Crystal & Symmetry & Theory & Lattice constant a [Å] & Lattice constant c [Å] & Density [g/cm³] & Mean distance to the nearest neighbour [Å] & Shortest distance from Se to its first shell of neighbours [Å] & Longest distance from Se to its first shell of neighbours [Å] \\
\hline
TaVSe$_{5}$ & I4mm & DFT (PBEsol) & 6.584 & 11.70 & 4.103 & 2.335 & 2.286 & 2.456 \\